First-principles data

r2SCAN run on FeAl2 (space group Fddd, no. 70), (001) slab, FeAl2-terminated, with FeAl2 beneath finished: surface energy = 1.63 J/m²
r2SCAN+rVV10 run on rock-salt lead(II) telluride, (210) slab, PbTe-terminated, with PbTe beneath finished: surface energy = 0.44 J/m²